Relaxed structures from a DFT study of these cases:
- C on O's site with added H near the interface of amorphous SiO2 on β-Ga2O3(-201)
- C on O's site near the interface of amorphous SiO2 on β-Ga2O3(-201)

They can include metastable forms and reference structures, such as a clean host or a free molecule. Learned potentials proposed many of the starting structures, and made any amorphous part.

A periodic cell (CGa60HO155Si33, net moment 1 μB), relaxed in r2SCAN:
250
Lattice="10.5862 0 0 0.3246 10.5813 0 0 0 27.0751" pbc="T T T"
Ga 4.122 6.824 0.302
Ga 8.01 0.583 0.372
Ga 10.282 2.882 0.626
Ga 1.782 4.752 0.673
O 9.8 1.099 0.828
O 3.536 5.15 0.835
O 5.849 7.159 0.895
O 8.07 9.381 0.885
O 8.99 6.531 1.045
O 1.444 3.021 1.112
O 2.081 0.324 1.219
Ga 6.4 8.825 1.315
O 10.78 8.879 1.252
O 6.957 1.628 1.409
O 6.317 4.459 1.447
O 3.058 7.987 1.371
O 4.135 2.362 1.471
O 5.157 10.098 1.509
O 9.09 3.852 1.56
O 0.855 5.967 1.67
Ga 4.581 4.071 2.21
Ga 0.171 0.07 2.266
Ga 5.335 1.198 2.338
Ga 7.463 3.225 2.297
Ga 6.614 6.088 2.317
Ga 9.06 8.445 2.26
Ga 2.493 2.08 2.399
Ga 1.503 7.528 2.414
Ga 3.552 9.591 2.402
Ga 9.715 5.449 2.526
O 7.23 7.979 2.967
O 9.544 10.044 3.247
O 0.81 1.513 3.304
O 1.741 9.289 3.303
O 3.005 3.66 3.395
O 7.98 5.297 3.443
O 5.107 5.657 3.373
O 10.075 7.274 3.405
O 3.509 0.721 3.452
O 5.801 2.857 3.454
O 6.387 0.077 3.629
O 8.55 2.266 3.633
O 0.159 4.368 3.717
O 4.565 8.521 3.671
O 2.345 6.517 3.779
Ga 8.053 0.597 4.156
Ga 10.242 2.674 4.18
Ga 1.871 4.798 4.226
Ga 4.076 6.848 4.248
Ga 6.229 9.018 4.253
Ga 1.59 9.372 5.184
Ga 3.45 0.901 5.295
Ga 5.621 3.059 5.268
Ga 7.799 5.2 5.292
Ga 9.966 7.296 5.273
O 0.093 0 5.913
O 5.125 1.378 5.863
O 7.311 3.527 5.86
O 9.494 5.628 5.873
O 1.061 7.741 5.854
O 3.24 9.81 5.856
O 7.919 0.714 6.036
O 6.612 6.398 6.019
O 8.745 8.493 5.958
O 2.295 2.113 6.064
O 10.11 2.79 6.052
O 4.456 4.226 6.083
O 1.703 4.883 6.09
O 3.887 6.993 6.088
O 6.043 9.144 6.077
Ga 9.425 10.018 6.948
Ga 0.724 1.524 6.978
Ga 6.111 0.354 7.132
Ga 8.319 2.441 7.108
Ga 2.916 3.639 7.133
Ga 10.521 4.529 7.103
Ga 5.084 5.76 7.1
Ga 2.117 6.604 7.05
Ga 7.231 7.911 7.109
Ga 4.3 8.763 7.084
O 9.614 1.108 8.008
O 1.114 3.287 8.137
O 8.963 3.95 8.137
O 3.296 5.386 8.122
O 0.561 6.079 8.12
O 5.485 7.527 8.091
O 2.773 8.11 8.09
O 7.643 9.683 8.067
O 4.848 10.336 8.108
O 6.775 1.874 8.159
O 10.451 8.956 8.22
O 1.658 0.466 8.349
O 6.114 4.698 8.321
O 8.288 6.816 8.275
O 3.928 2.575 8.38
Ga 9.965 7.28 8.842
Ga 1.622 9.267 8.788
Ga 7.791 5.153 8.904
Ga 3.377 0.919 8.999
Ga 5.594 3.056 9
Ga 10.155 0.605 9.689
Ga 7.416 9.903 9.935
Ga 0.922 3.467 10.003
Ga 3.131 5.558 9.983
Ga 5.283 7.683 9.959
H 8.101 2.235 10.153
O 6.988 8.162 10.398
O 4.811 5.998 10.506
O 1.102 9.705 10.515
O 9.115 10.295 10.484
O 2.601 3.92 10.609
O 0.398 1.857 10.686
O 7.64 5.323 10.747
O 2.023 6.871 10.74
O 9.842 7.376 10.691
O 4.134 8.915 10.654
O 5.899 0.373 10.809
O 3.121 1.155 10.804
O 5.502 3.268 10.848
O 10.388 4.687 10.848
C 8.137 2.457 11.218
Ga 7.943 7.07 11.597
Ga 0.501 6.225 11.694
Ga 10.175 9.173 11.682
Ga 2.762 8.309 11.819
Ga 8.828 4.17 11.887
Ga 5.737 4.919 11.877
Ga 4.653 10.45 11.942
Ga 1.48 0.764 12.008
Ga 3.558 2.827 11.99
Ga 6.397 1.817 12.068
O 8.618 8.631 12.517
O 6.362 6.503 12.642
O 10.358 0.188 12.677
O 2.89 9.971 12.656
Ga 9.047 1.442 12.795
O 4.719 1.567 12.811
O 0.731 7.917 12.819
O 4.157 4.431 12.866
O 8.965 5.952 12.927
O 1.957 2.341 12.978
O 1.395 5.186 13.017
O 3.664 7.256 13.058
O 6.812 3.743 13.248
O 5.673 9.364 13.184
O 9.684 3.105 13.35
O 7.474 0.713 13.461
Ga 7.454 9.511 13.604
Ga 3.07 5.669 13.655
Ga 0.811 3.555 13.754
Ga 5.402 7.632 13.771
Si 8.397 6.572 14.407
Si 0.552 7.918 14.466
O 7.353 7.84 14.568
Si 6.935 3.9 14.872
O 9.764 7.253 15.008
O 0.861 9.412 14.954
O 1.647 6.885 15.066
O 7.79 5.272 15.184
O 4.789 7.253 15.439
O 7.62 2.58 15.545
O 0.708 4.225 15.462
O 5.474 4.024 15.61
O 9.211 0.367 15.665
O 3.104 5.177 15.692
Si 1.464 5.529 15.973
Si 0.448 10.454 16.116
O 1.097 1.167 16.314
Si 8.062 1.282 16.39
O 3.189 2.804 16.453
Si 4.128 4.112 16.465
Si 4.81 8.061 16.792
O 6.801 0.387 16.901
O 3.865 9.407 16.86
O 6.337 8.51 17.173
Si 2.062 2.027 17.319
O 0.899 5.989 17.388
O 0.508 9.547 17.444
O 8.864 1.737 17.716
O 4.384 4.593 17.997
O 4.192 7.175 18.021
Si 6.709 9.832 18.014
O 8.063 4.171 18.179
O 2.95 1.077 18.254
O 1.239 2.988 18.34
Si 3.769 10.14 18.317
O 9.085 6.468 18.704
Si 4.811 5.936 18.835
O 6.415 6.138 18.8
Si 10.705 6.309 18.773
O 5.324 10.173 18.847
Si 8.404 2.75 18.861
Si 0.973 9.225 18.958
O 7.962 9.567 19.02
Si 7.849 5.493 19.092
O 2.561 9.446 19.175
O 0.703 7.685 19.336
O 7.029 2.228 19.557
Si 0.564 3.478 19.74
O 0.473 5.09 19.754
O 10.53 10.137 19.836
O 9.66 2.855 19.872
Si 8.98 9.831 20.262
O 4.264 5.937 20.357
O 7.847 5.009 20.637
O 8.086 0.485 21.112
Si 6.918 1.583 21.05
O 1.361 3.095 21.071
O 5.47 0.907 21.281
O 9.08 8.583 21.296
O 3.299 10.314 21.718
Si 7.268 4.378 22.017
Si 4.363 5.616 21.956
O 7.301 2.76 22.084
Si 4.116 0.849 22.16
O 3.516 2.329 22.167
O 5.704 4.743 22.182
Si 2.308 3.367 22.346
O 3 4.827 22.365
O 0.876 8.811 22.522
Si 9.813 8.678 22.746
Si 2.152 9.801 22.81
O 4.503 6.908 22.927
O 8.252 4.942 23.158
O 1.17 0.605 23.295
O 9.272 10.028 23.482
O 9.317 7.367 23.561
O 4.534 0.544 23.692
O 1.452 3.115 23.728
O 3.055 9.213 24.012
Si 8.268 6.241 24.12
O 6.734 6.671 24.254
Si 0.911 1.736 24.395
Si 5.221 7.205 24.381
O 5.521 8.787 24.65
Si 4.395 9.915 24.638
O 9.919 1.615 24.754
Si 8.995 0.248 24.883
O 8.726 5.805 25.591
O 4.285 6.683 25.576
O 7.675 0.715 25.657
O 1.663 1.431 25.814
O 9.934 9.692 25.887
O 4.082 10.486 26.121
O 0.248 7.221 26.291
O 1.811 9.373 26.321
Si 2.258 0.171 26.661
O 10.726 4.622 26.69
Si 9.803 6.031 26.749
Si 0.379 8.773 26.675

A periodic cell (CGa60HO155Si33, charge +1), relaxed in r2SCAN:
250
Lattice="10.5862 0 0 0.3246 10.5813 0 0 0 27.0751" pbc="T T T"
Ga 4.123 6.815 0.299
Ga 8.012 0.587 0.357
Ga 10.286 2.889 0.612
Ga 1.786 4.752 0.67
O 9.797 1.109 0.822
O 3.536 5.15 0.856
O 5.846 7.161 0.893
O 8.072 9.386 0.871
O 9.003 6.548 1.038
O 1.438 3.031 1.133
O 2.077 0.334 1.214
O 10.792 8.885 1.241
Ga 6.4 8.83 1.289
O 6.96 1.63 1.4
O 6.314 4.47 1.445
O 3.059 7.986 1.364
O 4.129 2.369 1.469
O 9.093 3.861 1.549
O 5.154 10.1 1.492
O 0.859 5.967 1.668
Ga 4.581 4.074 2.209
Ga 9.065 8.442 2.235
Ga 0.174 0.077 2.252
Ga 5.333 1.201 2.318
Ga 7.464 3.233 2.275
Ga 6.609 6.097 2.317
Ga 2.491 2.086 2.403
Ga 1.501 7.533 2.404
Ga 3.549 9.594 2.385
Ga 9.72 5.454 2.514
O 7.229 7.988 2.955
O 9.546 10.044 3.229
O 0.81 1.51 3.312
O 1.745 9.292 3.299
O 3.505 0.723 3.446
O 5.801 2.863 3.44
O 3.011 3.656 3.418
O 7.986 5.313 3.432
O 5.109 5.66 3.387
O 10.083 7.282 3.394
O 6.373 0.089 3.623
O 8.545 2.279 3.626
O 0.153 4.378 3.725
O 4.555 8.532 3.669
O 2.333 6.527 3.785
Ga 8.05 0.6 4.115
Ga 10.239 2.679 4.165
Ga 1.867 4.803 4.224
Ga 4.066 6.859 4.237
Ga 6.225 9.021 4.232
Ga 5.621 3.076 5.242
Ga 1.603 9.376 5.173
Ga 3.448 0.916 5.282
Ga 7.801 5.219 5.273
Ga 9.975 7.3 5.254
O 7.31 3.548 5.847
O 0.117 0.009 5.92
O 5.115 1.404 5.864
O 9.492 5.642 5.879
O 1.056 7.76 5.871
O 8.758 8.502 5.943
O 3.244 9.827 5.865
O 7.931 0.71 6.001
O 10.113 2.796 6.049
O 6.612 6.435 5.979
O 2.314 2.128 6.093
O 4.466 4.231 6.102
O 1.697 4.896 6.098
O 3.872 7.009 6.088
O 6.042 9.16 6.065
Ga 9.441 10.026 6.908
Ga 0.734 1.536 6.984
Ga 6.129 0.344 7.072
Ga 8.346 2.452 7.057
Ga 2.914 3.665 7.135
Ga 10.52 4.544 7.102
Ga 5.088 5.8 7.058
Ga 2.11 6.622 7.061
Ga 7.239 7.922 7.077
Ga 4.293 8.784 7.095
O 9.608 1.114 7.995
O 7.645 9.679 8.044
O 6.802 1.862 8.086
O 8.963 3.957 8.143
O 3.278 5.394 8.133
O 0.557 6.087 8.14
O 5.474 7.536 8.085
O 2.758 8.135 8.109
O 4.872 10.356 8.117
O 1.104 3.298 8.154
O 10.436 8.998 8.246
O 1.691 0.495 8.344
O 6.148 4.772 8.259
O 8.299 6.848 8.255
O 3.95 2.635 8.446
Ga 5.672 3.101 8.827
Ga 9.97 7.307 8.832
Ga 1.614 9.319 8.781
Ga 7.816 5.193 8.903
Ga 3.4 0.949 8.979
Ga 10.037 0.608 9.693
Ga 7.377 9.825 9.888
Ga 0.863 3.433 10.014
Ga 3.087 5.495 9.989
Ga 5.265 7.597 9.956
H 7.805 2.208 10.136
O 6.965 8.104 10.384
O 4.792 5.895 10.499
O 1.041 9.746 10.518
O 9.018 10.327 10.534
O 2.563 3.85 10.634
O 0.318 1.829 10.694
O 6.116 3.362 10.662
O 7.691 5.403 10.742
O 9.836 7.385 10.694
O 4.096 8.802 10.683
O 3.091 1.114 10.801
O 1.969 6.782 10.775
O 5.849 0.207 10.851
O 10.304 4.578 10.947
C 7.447 2.687 11.045
Ga 7.933 7.06 11.618
Ga 0.404 6.172 11.719
Ga 10.119 9.158 11.663
Ga 2.706 8.216 11.838
Ga 1.407 0.683 11.929
Ga 8.652 4.035 11.889
Ga 5.773 4.917 11.89
Ga 4.58 10.353 11.908
Ga 3.439 2.727 12.045
Ga 6.461 1.475 12.16
O 8.579 8.616 12.532
O 6.312 6.538 12.624
O 2.838 9.911 12.629
O 10.34 0.105 12.727
O 4.721 1.538 12.747
O 4.175 4.325 12.786
O 0.713 7.908 12.825
O 1.869 2.252 13
O 1.379 5.129 13.003
O 8.977 5.956 12.98
O 3.623 7.172 13.08
O 5.598 9.344 13.249
O 9.603 2.966 13.307
O 6.872 3.919 13.3
O 7.469 0.607 13.561
Ga 9.203 1.202 13.563
Ga 3.071 5.552 13.604
Ga 7.379 9.392 13.642
Ga 0.732 3.531 13.702
Ga 5.331 7.59 13.798
Si 8.435 6.586 14.451
Si 0.565 7.943 14.47
O 7.316 7.788 14.608
Si 6.973 3.998 14.912
O 9.75 7.365 15.037
O 0.906 9.436 14.975
O 1.611 6.874 15.065
O 7.885 5.303 15.296
O 0.653 4.202 15.413
O 9.345 0.599 15.523
O 7.628 2.61 15.524
O 4.758 7.24 15.482
O 5.506 4.105 15.629
O 3.075 5.139 15.613
Si 1.429 5.499 15.931
Si 0.553 10.511 16.115
O 1.212 1.191 16.321
Si 8.096 1.353 16.408
O 3.263 2.824 16.461
Si 4.143 4.17 16.461
Si 4.821 8.091 16.807
O 3.894 9.453 16.85
O 6.918 0.353 16.869
O 6.364 8.527 17.14
Si 2.15 2.065 17.351
O 0.891 5.926 17.364
O 0.424 9.657 17.453
O 8.942 1.76 17.703
O 4.346 4.681 17.981
Si 6.761 9.822 18.007
O 4.222 7.259 18.078
O 8.09 4.161 18.18
O 3.039 1.126 18.29
O 1.291 3.018 18.339
Si 3.809 10.171 18.317
Si 10.719 6.306 18.75
O 9.099 6.462 18.697
O 6.428 6.133 18.786
O 5.375 10.183 18.825
Si 8.462 2.756 18.878
Si 4.819 5.986 18.859
Si 0.962 9.267 18.946
O 8.001 9.548 19.015
Si 7.861 5.489 19.09
O 2.551 9.502 19.124
O 0.719 7.708 19.241
O 7.09 2.19 19.532
Si 0.621 3.505 19.751
O 0.51 5.116 19.76
O 9.721 2.863 19.875
O 10.536 10.144 19.867
Si 8.987 9.813 20.287
O 4.282 5.963 20.378
O 7.857 5 20.63
Si 6.919 1.578 21.038
O 8.055 0.45 21.132
O 1.431 3.108 21.063
O 5.444 0.955 21.227
O 9.105 8.555 21.299
O 3.296 10.336 21.712
Si 7.278 4.378 22.018
Si 4.38 5.632 21.979
O 7.311 2.76 22.059
Si 4.13 0.851 22.165
O 5.717 4.748 22.184
O 3.529 2.329 22.265
Si 2.328 3.379 22.379
O 3.02 4.839 22.386
O 0.894 8.815 22.526
Si 9.835 8.664 22.755
Si 2.165 9.812 22.817
O 4.526 6.924 22.945
O 8.263 4.939 23.156
O 1.186 0.61 23.318
O 9.276 10.013 23.475
O 9.344 7.351 23.567
O 4.628 0.475 23.653
O 1.422 3.136 23.727
O 3.084 9.217 24.004
Si 8.283 6.236 24.123
O 6.753 6.68 24.253
Si 0.889 1.753 24.396
Si 5.234 7.19 24.413
Si 4.418 9.915 24.647
O 9.894 1.621 24.725
O 5.512 8.762 24.758
Si 8.989 0.245 24.87
O 7.666 0.702 25.644
O 8.737 5.798 25.594
O 4.293 6.619 25.58
O 1.618 1.466 25.832
O 9.947 9.703 25.881
O 4.071 10.562 26.092
O 0.264 7.229 26.282
O 1.826 9.391 26.309
Si 2.249 0.203 26.651
O 0.153 4.627 26.684
Si 9.819 6.04 26.744
Si 0.395 8.783 26.662

A periodic cell (CGa60HO155Si33, charge +1), relaxed in r2SCAN:
250
Lattice="10.5862 0 0 0.3246 10.5813 0 0 0 27.0751" pbc="T T T"
Ga 4.098 6.834 0.3
Ga 8.004 0.594 0.361
Ga 10.274 2.891 0.623
Ga 1.77 4.76 0.679
O 9.79 1.111 0.833
O 3.52 5.163 0.856
O 5.823 7.174 0.894
O 8.053 9.393 0.875
O 8.987 6.548 1.04
O 1.427 3.036 1.141
O 2.064 0.336 1.219
O 10.78 8.878 1.245
Ga 6.378 8.843 1.294
O 6.959 1.637 1.416
O 3.035 8 1.377
O 4.123 2.38 1.474
O 6.302 4.481 1.452
O 5.132 10.112 1.507
O 9.086 3.86 1.572
O 0.844 5.97 1.686
Ga 4.567 4.089 2.209
Ga 9.048 8.434 2.226
Ga 0.172 0.075 2.258
Ga 5.323 1.21 2.324
Ga 7.453 3.244 2.294
Ga 6.585 6.111 2.321
Ga 2.482 2.092 2.406
Ga 1.479 7.547 2.419
Ga 3.526 9.608 2.406
Ga 9.707 5.457 2.526
O 7.209 7.992 2.957
O 9.541 10.034 3.223
O 0.796 1.514 3.329
O 1.712 9.312 3.325
O 5.799 2.877 3.448
O 3.001 3.662 3.418
O 7.963 5.311 3.437
O 5.087 5.676 3.393
O 10.052 7.277 3.402
O 3.483 0.742 3.458
O 6.358 0.094 3.618
O 8.535 2.281 3.662
O 4.535 8.54 3.669
O 0.138 4.385 3.75
O 2.319 6.535 3.786
Ga 8.046 0.58 4.091
Ga 10.235 2.682 4.186
Ga 1.861 4.815 4.217
Ga 4.044 6.876 4.25
Ga 6.201 9.031 4.231
Ga 5.597 3.082 5.247
Ga 1.543 9.428 5.218
Ga 3.389 0.947 5.298
Ga 7.767 5.238 5.272
Ga 9.942 7.321 5.264
O 5.076 1.414 5.857
O 7.293 3.567 5.876
O 9.454 5.653 5.898
O 1.027 7.776 5.852
O 3.212 9.847 5.856
O 0.068 0.054 6.018
O 7.91 0.666 5.968
O 6.57 6.442 5.974
O 8.729 8.515 5.952
O 2.255 2.151 6.13
O 10.072 2.853 6.084
O 4.441 4.249 6.078
O 1.7 4.913 6.092
O 3.83 7.037 6.101
O 6 9.164 6.06
Ga 8.313 2.345 6.92
Ga 10.581 4.582 7.027
Ga 9.402 10.028 7.013
Ga 6.079 0.316 7.053
Ga 0.685 1.564 7.131
Ga 2.918 3.673 7.132
Ga 5.033 5.82 7.054
Ga 2.082 6.69 7.097
Ga 7.199 7.94 7.054
Ga 4.216 8.806 7.134
O 6.803 1.83 8.012
O 7.612 9.667 8.036
O 9.477 1.246 8.067
O 3.258 5.403 8.13
O 0.529 6.09 8.106
O 5.431 7.535 8.097
O 2.668 8.217 8.121
O 4.861 10.356 8.114
O 1.046 3.322 8.19
O 6.095 4.754 8.225
O 8.257 6.865 8.239
O 10.408 8.963 8.244
O 8.891 4.078 8.257
O 1.713 0.512 8.352
O 3.967 2.639 8.437
Ga 5.713 3.047 8.801
Ga 9.945 7.289 8.827
Ga 1.499 9.42 8.865
Ga 3.404 0.95 8.98
Ga 7.616 5.344 8.991
H 9.323 3.777 9.072
Ga 9.072 1.429 9.947
Ga 7.4 9.738 9.901
Ga 3.131 5.452 9.997
Ga 5.247 7.58 9.981
Ga 0.951 3.322 10.095
O 6.978 8.024 10.376
O 9.093 10.243 10.391
O 6.384 3.228 10.544
O 4.861 5.826 10.474
O 0.246 1.723 10.604
O 2.639 3.791 10.63
O 9.829 7.321 10.682
O 4.138 8.81 10.701
O 1.283 9.425 10.701
O 5.903 0.185 10.835
O 3.097 1.105 10.792
O 7.664 5.378 10.816
O 2.013 6.702 10.76
O 10.335 4.53 10.915
C 7.748 2.577 10.98
Ga 10.154 9.176 11.571
Ga 0.453 6.144 11.683
Ga 7.959 7.056 11.672
Ga 2.624 8.31 11.756
Ga 1.399 0.63 11.856
Ga 5.843 4.903 11.902
Ga 4.617 10.361 11.925
Ga 8.706 4.018 11.974
Ga 6.562 1.482 12.082
Ga 3.472 2.706 12.066
O 8.615 8.635 12.489
O 10.344 0.089 12.69
O 4.819 1.572 12.685
O 6.317 6.538 12.658
O 2.904 9.966 12.678
O 4.218 4.331 12.768
O 0.707 7.847 12.819
O 1.877 2.233 12.949
O 1.403 5.092 12.988
O 8.979 5.919 12.997
O 3.598 7.212 13.005
O 5.648 9.361 13.248
O 6.92 3.875 13.274
O 9.654 2.943 13.363
O 7.503 0.601 13.547
Ga 9.241 1.174 13.582
Ga 3.09 5.585 13.55
Ga 7.429 9.381 13.644
Ga 0.79 3.501 13.731
Ga 5.283 7.624 13.743
Si 8.456 6.559 14.476
Si 0.585 7.895 14.453
O 7.381 7.79 14.611
Si 6.991 3.958 14.902
O 1.663 6.853 15.049
O 0.901 9.398 14.956
O 9.798 7.284 15.06
O 7.88 5.271 15.298
O 0.705 4.184 15.431
O 4.774 7.25 15.438
O 9.361 0.563 15.529
O 7.652 2.578 15.516
O 5.519 4.047 15.597
O 3.121 5.125 15.6
Si 1.484 5.488 15.928
Si 0.573 10.468 16.105
O 1.227 1.155 16.309
Si 8.11 1.32 16.404
Si 4.165 4.136 16.443
O 3.268 2.8 16.452
Si 4.834 8.073 16.781
O 3.907 9.433 16.843
O 6.926 0.326 16.862
O 6.374 8.501 17.135
Si 2.157 2.036 17.341
O 0.945 5.923 17.361
O 0.453 9.618 17.447
O 8.943 1.732 17.705
O 4.39 4.643 17.964
O 4.232 7.217 18.036
Si 6.771 9.796 18.002
O 8.089 4.137 18.17
O 3.049 1.101 18.282
O 1.292 2.981 18.332
Si 3.823 10.148 18.312
Si 10.745 6.283 18.736
O 9.123 6.43 18.67
Si 4.839 5.961 18.836
O 6.448 6.125 18.78
O 5.388 10.159 18.822
Si 8.459 2.734 18.872
Si 0.981 9.237 18.944
O 8.014 9.529 19.01
Si 7.88 5.47 19.076
O 2.571 9.473 19.125
O 0.731 7.683 19.252
O 7.085 2.175 19.53
Si 0.622 3.476 19.74
O 0.524 5.087 19.744
O 9.719 2.845 19.868
O 10.552 10.121 19.858
Si 9.002 9.801 20.279
O 4.292 5.95 20.353
O 7.878 4.986 20.618
Si 6.929 1.562 21.038
O 8.079 0.446 21.119
O 1.423 3.082 21.06
O 5.465 0.918 21.246
O 9.108 8.549 21.302
O 3.303 10.315 21.717
Si 7.288 4.369 22.004
Si 4.385 5.62 21.956
O 7.318 2.75 22.054
Si 4.135 0.836 22.165
O 3.54 2.317 22.229
O 5.726 4.742 22.161
Si 2.336 3.363 22.361
O 3.025 4.823 22.358
O 0.89 8.805 22.535
Si 9.829 8.661 22.761
Si 2.165 9.798 22.82
O 4.519 6.906 22.934
O 8.263 4.936 23.149
O 1.19 0.601 23.314
O 9.277 10.014 23.481
O 9.325 7.354 23.575
O 4.601 0.488 23.672
O 1.445 3.122 23.721
O 3.077 9.205 24.012
Si 8.269 6.229 24.122
O 6.734 6.654 24.26
Si 0.904 1.744 24.394
Si 5.22 7.184 24.403
Si 4.412 9.905 24.649
O 9.91 1.616 24.733
O 5.518 8.758 24.724
Si 8.993 0.248 24.875
O 7.671 0.718 25.648
O 8.726 5.79 25.594
O 4.271 6.643 25.58
O 1.638 1.456 25.828
O 9.933 9.701 25.892
O 4.073 10.526 26.108
O 0.251 7.224 26.287
O 1.814 9.386 26.314
Si 2.249 0.191 26.656
O 10.723 4.627 26.698
Si 9.801 6.038 26.746
Si 0.384 8.778 26.667
